First-principles data

Compound; System; Method; Remark; Result
slab model of the tetragonal Hf₀.₅Zr₀.₅O₂ (112) surface (P42/nmc, free-standing, 8 cation layers); indexing cell: 3.6 × 3.6 × 5.2 Å, cation order: alternating Hf/Zr planes, H₂O coverage: 4 per 37 Å² cell on each face; r2SCAN on r2SCAN+rVV10 geometries; "the same calculation in r2SCAN+rVV10 missed its lab check; it may have no barrier to the lower form; only metastable"; surface energy (mean of both faces, relative to the crystal and free H2O at 0 K) -0.62 J/m2
antipolar Pbca HfO₂ (001) slab in vacuum (6 cation layers); Miller indices referred to a 10.0 × 5.2 × 5.0 Å cell, under +1.5% biaxial strain, clean surfaces; r2SCAN+rVV10; not checked against measurements; "surface energy (mean of both faces, relative to the equally strained crystal) 2.20 J/m2; energy relative to the bulk monoclinic (P21/c) phase without strain 661.1 meV per cation; energy of the equally strained crystal that it was cut from relative to the bulk monoclinic (P21/c) phase without strain 47.6 meV per cation; magnitude of the difference between its faces' vacuum levels 0.00 eV"
freestanding (1̄01)-oriented monoclinic ZrO₂ (P21/c) thin film with a thickness of 8 cation layers; ε∥ = -3% (biaxial), no surface passivation; one-shot HSE06 on r2SCAN+rVV10 orbitals and geometries; not checked against measurements; "surface energy (mean of both faces, relative to the equally strained crystal) 1.29 J/m2; energy relative to the bulk monoclinic (P21/c) phase without strain 386.1 meV per cation; energy of the equally strained crystal that it was cut from relative to the bulk monoclinic (P21/c) phase without strain 50.6 meV per cation"